Computed values

Crystal, Symmetry, Functional, Remark, E_f [eV per atom]
Cu2MgGeTeSe3, Cm, revTPSS, doubtful: it includes the strain energy of another functional's geometry, -0.38
Sr3OTe2, P-3m1, PBEsol, -, -1.87
TiPt, P21/m, PBEsol, -, -0.95
GaMnIr2, P4/mmm, optB86b-vdW, -, -0.27
CrSrF6, P312, PBEsol, -, -3.03
AgKH2, C2/m, PET-OMAD-S (machine-learned potential), -, -0.09
SrSbS2Cl, C2/m, r2SCAN+SOC, doubtful: it includes the strain energy of another functional's geometry, -1.45
GaPt2Zr, P6_3/mmc, PBEsol, -, -1.02
MgCa5Se6, Cm, PBEsol, -, -1.63
antiperovskite AuCa3N, -, PBEsol, -, -0.80
Pd2RuMg, P4/mmm, PET-OMat-S (machine-learned potential), -, -0.06
K4HClBr2, P2/m, r²SCAN, -, -1.65
GaAl3As4, Pmm2, r2SCAN+D4, -, -0.57
Al2CuAg, I4/mmm, HSE06, doubtful: it includes the strain energy of another functional's geometry, -0.03
Al3ScGaN5, P1, HSE06, -, -1.30
Cs2CaCl4, I4/mmm, PBEsol+D3(BJ), -, -2.39
CdMg6O7, R-3m, WC, -, -2.70
Ga2Fe2YC, P4/mmm, HSE06, -, 0.03
V2Se3, R-3c, LDA, not the ground state; doubtful: it includes the strain energy of another functional's geometry, -0.70
V5TiSb2, P-4m2, HSE06, -, -0.36
NbTaSi, Fmmm, HSE06, -, -0.69
ZnY2GeO6, R-3, MS1, -, -2.65
Sn5SSe3Te, I4mm, PBEsol, -, -0.39
RbOsF6, R-3, MS0, -, -2.07